{"formula": "Cs2RuF2I3Br", "sg": "Fmm2", "xc": "HSE06 hybrid DFT", "remark": "doubtful: the cell and its end members may not have kept one structure", "energy of mixing from Cs2RuF2Br4 and Cs2RuF2I4 in the I4/mmm structure [meV/atom]": 4.342}